Simulation summary

Within r²SCAN, orthorhombic Pa2SrO6 (Fddd) is found to have a calculated density of 8.69 g/cm^3, an E_compound − E_competing phases of 5 meV per atom and a cohesive energy of 7.37 eV atom⁻¹.
monoclinic MnNaF4 (C2/c) was studied in r2SCAN+U, where its E_f equals -2.90 eV atom⁻¹.